DFT results

r2SCAN gives LaCu<sub>4</sub> (#119) an unscreened intraband plasma energy of 1.83 eV, a lowest plasmon energy of 11.56 eV, a localized surface plasmon resonance quality factor −ε<sub>1</sub>/ε<sub>2</sub> at 633 nm of 0.71, a percentage of solar radiation absorbed by an opaque slab of 35 %, a visible transmittance T<sub>vis</sub> at a film thickness of 10 nm of 34 % and a hyperbolic bandwidth of 0.00 eV.
r2SCAN predicts that Y<sub>3</sub>Mg<sub>3</sub>Ir<sub>2</sub>Ag (#189) has an unscreened intraband plasma energy of 3.26 eV, a smallest principal Drude plasma energy ħω_p of 2.70 eV, a lowest plasmon energy of 12.69 eV, a localized surface plasmon resonance quality factor −ε<sub>1</sub>/ε<sub>2</sub> at 633 nm of 0.25, a percentage of solar radiation absorbed by an opaque slab of 37 % and a visible transmittance T<sub>vis</sub> at a film thickness of 10 nm of 23 %.
r2SCAN predicts that Li<sub>5</sub>Au<sub>2</sub>Tl (#139) has an unscreened intraband plasma energy of 6.30 eV, a smallest principal Drude plasma energy ħω_p of 5.54 eV, a lowest plasmon energy of 8.55 eV, a localized surface plasmon resonance quality factor −ε<sub>1</sub>/ε<sub>2</sub> at 633 nm of 1.9, a percentage of solar radiation absorbed by an opaque slab of 19 % and a visible transmittance T<sub>vis</sub> at a film thickness of 10 nm of 32 %.
r2SCAN+rVV10 gives Sr<sub>4</sub>Ni (#64) an unscreened intraband plasma energy of 1.89 eV, a smallest principal Drude plasma energy ħω_p of 1.72 eV, a lowest plasmon energy of 5.05 eV, a localized surface plasmon resonance quality factor −ε<sub>1</sub>/ε<sub>2</sub> at 633 nm of 0.88, a percentage of solar radiation absorbed by an opaque slab of 35 % and a visible transmittance T<sub>vis</sub> at a film thickness of 10 nm of 47 %.
r2SCAN predicts that BaMg<sub>9</sub>Ga<sub>2</sub> (#141) has an unscreened intraband plasma energy of 3.04 eV, a smallest principal Drude plasma energy ħω_p of 2.71 eV, a lowest plasmon energy of 10.82 eV, a localized surface plasmon resonance quality factor −ε<sub>1</sub>/ε<sub>2</sub> at 633 nm of 0.78, a percentage of solar radiation absorbed by an opaque slab of 26 % and a visible transmittance T<sub>vis</sub> at a film thickness of 10 nm of 17 %.
r2SCAN predicts that Ag<sub>8</sub>Zn<sub>3</sub>Ga<sub>2</sub> (#12) has an unscreened intraband plasma energy of 5.26 eV, a smallest principal Drude plasma energy ħω_p of 4.97 eV, a localized surface plasmon resonance quality factor −ε<sub>1</sub>/ε<sub>2</sub> at 633 nm of 0.77, a percentage of solar radiation absorbed by an opaque slab of 26 %, a visible transmittance T<sub>vis</sub> at a film thickness of 10 nm of 23 % and a hyperbolic bandwidth of 0.00 eV.
r2SCAN gives Ru<sub>5</sub>PtGa<sub>6</sub> (#71) an unscreened intraband plasma energy of 5.38 eV, a smallest principal Drude plasma energy ħω_p of 4.98 eV, a lowest plasmon energy of 19.75 eV, a percentage of solar radiation absorbed by an opaque slab of 43 %, a visible transmittance T<sub>vis</sub> at a film thickness of 10 nm of 34 % and a hyperbolic bandwidth of 0.00 eV.
r2SCAN predicts that BaSrPt<sub>4</sub> (#216) has an unscreened intraband plasma energy of 3.89 eV, a lowest plasmon energy of 11.51 eV, a localized surface plasmon resonance quality factor −ε<sub>1</sub>/ε<sub>2</sub> at 633 nm of 0.17, a percentage of solar radiation absorbed by an opaque slab of 44 %, a visible transmittance T<sub>vis</sub> at a film thickness of 10 nm of 22 % and an average interband ε₂ between 800 and 2500 nm of 23.
r2SCAN gives Pd5AgAu4 (P4/mmm) an unscreened intraband plasma energy of 6.43 eV, a smallest principal Drude plasma energy ħω_p of 5.71 eV, a lowest plasmon energy of 22.44 eV, a localized surface plasmon resonance quality factor −ε<sub>1</sub>/ε<sub>2</sub> at 633 nm of 0.45, a percentage of solar radiation absorbed by an opaque slab of 35 % and a visible transmittance T<sub>vis</sub> at a film thickness of 10 nm of 30 %.
r2SCAN predicts that Sr<sub>2</sub>Mg<sub>3</sub>Cu<sub>2</sub> (#12) has an unscreened intraband plasma energy of 4.50 eV, a smallest principal Drude plasma energy ħω_p of 3.83 eV, a lowest plasmon energy of 9.99 eV, a localized surface plasmon resonance quality factor −ε<sub>1</sub>/ε<sub>2</sub> at 633 nm of 1.1, a percentage of solar radiation absorbed by an opaque slab of 27 % and a visible transmittance T<sub>vis</sub> at a film thickness of 10 nm of 38 %.
r2SCAN predicts that Cu<sub>3</sub>Zn (#194) has an unscreened intraband plasma energy of 8.58 eV, a smallest principal Drude plasma energy ħω_p of 8.05 eV, a lowest plasmon energy of 12.64 eV, a localized surface plasmon resonance quality factor −ε<sub>1</sub>/ε<sub>2</sub> at 633 nm of 2.2, a percentage of solar radiation absorbed by an opaque slab of 19 % and a visible transmittance T<sub>vis</sub> at a film thickness of 10 nm of 37 %.
r2SCAN gives LaY<sub>2</sub>Cu<sub>2</sub> (#127) an unscreened intraband plasma energy of 3.44 eV, a smallest principal Drude plasma energy ħω_p of 3.37 eV, a lowest plasmon energy of 11.97 eV, a localized surface plasmon resonance quality factor −ε<sub>1</sub>/ε<sub>2</sub> at 633 nm of 0.82, a percentage of solar radiation absorbed by an opaque slab of 34 % and a visible transmittance T<sub>vis</sub> at a film thickness of 10 nm of 36 %.